At the PBEsol level, the (001) ordered Hf$_{0.5}$Zr$_{0.5}$O$_2$ surface (P2$_1$, #4) (slab thickness = 15.7 Å) shows a surface formation energy of 2.61 J/m2.